According to r2SCAN, a (110)-oriented Pd2InAl surface (P4/mmm, No. 123) (film thickness 13.0 Å) (remark: doubtful) has a density of states within about 0.2 eV of the Fermi energy of 0.338 states/eV per atom.
At the PBEsol level, Sc3AuIn2 (P4/mmm, No. 123) shows a density of states within about 0.2 eV of the Fermi energy of 0.821 states/eV per atom.
At the r2SCAN level, a (100)-oriented TiMoVO6 surface (P42nm, No. 102) (film thickness 4.7 Å) shows a density of states within about 0.2 eV of the Fermi energy of 0.567 states/eV per atom.
At the PBEsol level, a (010)-oriented W2TiVO8 surface (Imm2, No. 44) (film thickness 10.1 Å) (remark: doubtful) shows a density of states within about 0.2 eV of the Fermi energy of 0.550 states/eV per atom, a spin polarization near the Fermi level of 35.81 % and a largest single-site spin moment (m_max) of 1.203 μB.
According to LDA, a (100)-oriented BaCuBiAs surface (P4/nmm, No. 129) (film thickness 6.5 Å) (remark: doubtful) has a density of states within about 0.2 eV of the Fermi energy of 0.841 states/eV per atom.
According to HISS, a (100)-oriented RuIn3 surface (Pnma, No. 62) (film thickness 10.9 Å) has a density of states within about 0.2 eV of the Fermi energy of 0.370 states/eV per atom.
At the PBEsol level, Sn2Ge3C (Imm2) shows a density of states within about 0.2 eV of the Fermi energy of 0.148 states/eV per atom, a Hill shear modulus of 39.83 GPa, a Young's modulus E in the Hill approximation of 100.3 GPa, a Poisson's ratio from the Hill-averaged bulk and shear moduli of 0.259, an aggregate compressional wave velocity V_P of 4.552 km s⁻¹ and a transverse acoustic velocity v_T in polycrystalline form of 2.597 km s⁻¹.
According to HSE06, AuCu5 (Cmmm) has a density of states within about 0.2 eV of the Fermi energy of 0.240 states/eV per atom.